| Compound | Space group | Method | D_calc [g/cm3] | Nearest-neighbor distance averaged over all atoms [Å] | Lattice parameter a [Å] | b lattice parameter [Å] | Unit cell dimension c [Å] | Average distance from the W site to its 6 nearest neighbors [Å] |
|---|---|---|---|---|---|---|---|---|
| ordered WGe₀.₅Si₀.₅O₄ | #35 | PBEsol | 8.416 | 1.850 | 6.188 | 6.205 | 6.129 | 2.012 |